Calculated properties

[HSE06 hybrid DFT] barium iron iridium oxide Ba₂FeIr₃O₁₂ (No. 166): calculated direct band gap = 0.54 eV
[HSE06 hybrid DFT] lanthanum copper tin sulfide LaCuSnS₃ (No. 62): calculated direct band gap = 1.47 eV, calculated band gap including spin-orbit coupling = 1.43 eV, calculated lowest direct bandgap including spin-orbit interaction = 1.43 eV
[HSE06 hybrid DFT] sodium chromium plutonium sulfide Na₂CrPuS₄ (No. 10): calculated direct band gap = 0.96 eV
[HSE06 hybrid DFT] CsScGeS4 (P21/m): calculated direct band gap = 2.73 eV, calculated band gap including spin-orbit coupling = 2.72 eV